DFT results

1. COOH/HfN(100) with mixed Hf/N termination: rev-vdW-DF2 net Bader charge on the adsorbate -0.78 e, work function change on adsorption (one adsorbate per 1.03 nm²) 0.08 eV, highest harmonic wavenumber of the adsorbate 3432 cm-1
2. cyclo-CCCHCHCHCH_ads at the Pt(111) surface: rev-vdW-DF2 net Bader charge on the adsorbate -0.06 e, work function change on adsorption (one adsorbate per 1.29 nm²) -0.80 eV, highest harmonic wavenumber of the adsorbate 3101 cm-1
3. Al(CH3)2 adsorbed on Al-terminated NiAl(100): rev-vdW-DF2 net Bader charge on the adsorbate -0.43 e, work function change on adsorption (one adsorbate per 1.0 nm²) -0.03 eV, highest harmonic wavenumber of the adsorbate 3009 cm-1
4. SiHCl3* on rutile TiO2(110) fluorinated with 5.2 on-top and 5.2 bridging F per nm², adsorbed without dissociation, 0.87/nm²: r2SCAN+rVV10 (remark: the surface is metastable, as it has a lower form; at best metastable, as a reacted form is lower in r2SCAN+rVV10) net Bader charge on the adsorbate 0.04 e, vacuum level shift on adsorption -0.28 eV
5. SiH3(NMe2) adsorbed on α-quartz SiO2(10-10) with 7.6 vicinal silanols per nm², adsorbed without dissociation, 0.76/nm²: r2SCAN+rVV10 net Bader charge on the adsorbate 0.11 e, vacuum level shift on adsorption -0.64 eV
6. CH3CH2OH adsorbed on Mo(110) precovered with 1.7 PhEt per nm², 1.75 nm² cell, PhEt: ethylbenzene: rev-vdW-DF2 (remark: the search may have missed a lower arrangement of the layer) net Bader charge on the adsorbate -0.08 e, work function change on adsorption -0.21 eV, highest harmonic wavenumber of the adsorbate 3293 cm-1
7. Al(C2H5)3 adsorbed on Al/Co-terminated CoAl(110) precovered with 4.4 C2H5 per nm², 0.91 nm² cell: rev-vdW-DF2 (remark: an adsorbed state may be short-lived; it may split as it lands) net Bader charge on the adsorbate -0.01 e, work function change on adsorption 0.15 eV, highest harmonic wavenumber of the adsorbate 2995 cm-1
8. Ir(CH2CHCHCH)* on Ir(100): rev-vdW-DF2 net Bader charge on the adsorbate -0.19 e, work function change on adsorption (one adsorbate per 1.19 nm²) -0.91 eV, highest harmonic wavenumber of the adsorbate 3069 cm-1
9. BCl3* on bixbyite Y2O3(111) fluorinated to 9.3 F per nm², adsorbed without dissociation, 0.52/nm²: r2SCAN+rVV10 (remark: one of several forms of this termination) net Bader charge on the adsorbate 0.00 e, vacuum level shift on adsorption 0.59 eV
10. Al(CH3)3 on Al/Rh-terminated RhAl(110) in the presence of preadsorbed chlorine (5.9 × 10¹⁴ atoms/cm²), lateral cell area: 1.01 nm²: rev-vdW-DF2 (remark: the layer rearranges into a higher form than its reference, and a lower one may exist) net Bader charge on the adsorbate 0.28 e, work function change on adsorption -0.47 eV, highest harmonic wavenumber of the adsorbate 3039 cm-1
11. NF3 adsorbed on silicon (100)-(2×1) terminated with one F per dimer atom, adsorbed without dissociation, 0.85/nm²: r2SCAN+rVV10 (remark: at best metastable, as a reacted form is lower in r2SCAN+rVV10) net Bader charge on the adsorbate -0.01 e, vacuum level shift on adsorption -0.16 eV
12. Ni(CH2CHCH) adsorbed on Ni/Si-terminated NiSi(010) (axes b < a < c): rev-vdW-DF2 net Bader charge on the adsorbate -1.48 e, work function change on adsorption (one adsorbate per 1.16 nm²) -0.40 eV, highest harmonic wavenumber of the adsorbate 3033 cm-1
13. atomic Cu adsorbed on Al/Cu-terminated η2-CuAl(001) (axes b < c < a): rev-vdW-DF2 net Bader charge on the adsorbate -0.80 e, work function change on adsorption (one adsorbate per 1.23 nm²) 0.17 eV, highest harmonic wavenumber of the adsorbate 142 cm-1
14. AlMe2(OiPr) adsorbed on 4H-SiC(0001), with one H on each top Si atom, coverage 1.02 per nm², intact: r2SCAN+rVV10 net Bader charge on the adsorbate -0.01 e, vacuum level shift on adsorption 0.09 eV
15. SiMe3Cl adsorbed on bare Ge(111), with adatoms and rest atoms (2×2), adsorbed without dissociation, 0.60/nm²: r2SCAN+rVV10 net Bader charge on the adsorbate -0.05 e, vacuum level shift on adsorption -0.27 eV
16. CHCCHCC/RuAl(110) with mixed Al/Ru termination: rev-vdW-DF2 net Bader charge on the adsorbate -2.23 e, work function change on adsorption (one adsorbate per 1.01 nm²) -0.26 eV, highest harmonic wavenumber of the adsorbate 3022 cm-1
17. MoO2Cl2 adsorbed on GaAs(110), with one OH on each top Ga and one H on each top As, coverage 0.74 per nm², intact: r2SCAN+rVV10 (remark: the surface is metastable, as it has a lower form; at best metastable, as a reacted form is lower in r2SCAN+rVV10) net Bader charge on the adsorbate -0.20 e, vacuum level shift on adsorption 0.62 eV
18. Ta(CH3OH)(CH3O)4(NH) adsorbed on N-terminated ε-TaN(10-11): rev-vdW-DF2 (remark: some starts fell apart, so it may be short-lived) net Bader charge on the adsorbate -1.21 e, work function change on adsorption (one adsorbate per 1.96 nm²) -1.19 eV, highest harmonic wavenumber of the adsorbate 3457 cm-1
19. Cl* on Si-terminated Mo3Si(110) with Mo preadsorbed at a coverage of 17.7 nm⁻², lateral cell area: 1.35 nm²: rev-vdW-DF2 net Bader charge on the adsorbate -0.61 e, work function change on adsorption 0.16 eV, highest harmonic wavenumber of the adsorbate 263 cm-1
20. cyclo-CH2CH2CH2CH2CH2CH_ads at the Rh(100) surface: rev-vdW-DF2 net Bader charge on the adsorbate -0.05 e, work function change on adsorption (one adsorbate per 1.16 nm²) -0.75 eV, highest harmonic wavenumber of the adsorbate 2969 cm-1
21. HBr adsorbed on bare monoclinic WO3(001), coverage 0.92 per nm², intact: r2SCAN+rVV10 (remark: at best metastable, as a reacted form is lower in r2SCAN+rVV10) net Bader charge on the adsorbate 0.06 e, vacuum level shift on adsorption -0.11 eV
22. NF3 adsorbed on amorphous HfO2 with 6.7 F per nm², adsorbed without dissociation, 0.84/nm²: r2SCAN+rVV10 (remark: one small patch, and a learned potential made the glass; the surface is metastable, as it has a lower form; at best metastable, as a reacted form is lower in r2SCAN+rVV10) net Bader charge on the adsorbate 0.00 e, vacuum level shift on adsorption -0.16 eV
23. SiHCl3 on Si-terminated TaSi2(10-12) with 11.8 preadsorbed Si atoms per nm², lateral cell area: 1.53 nm²: rev-vdW-DF2 net Bader charge on the adsorbate -0.07 e, work function change on adsorption 0.09 eV, highest harmonic wavenumber of the adsorbate 2190 cm-1
24. SiH3SiH2SiH2 adsorbate on RuSi(110) in the CsCl structure, terminated by both Ru and Si, carrying 12.3 preadsorbed F per nm², lateral cell area: 0.97 nm²: rev-vdW-DF2 (remark: the surface itself rearranges; the layer rearranges into a lower form than its reference; an adsorbate has partly split; an adsorbed state may be short-lived; the layer has a lower arrangement that the search missed; may include a further rebuilding of the surface) net Bader charge on the adsorbate 0.93 e, work function change on adsorption -0.71 eV, highest harmonic wavenumber of the adsorbate 2198 cm-1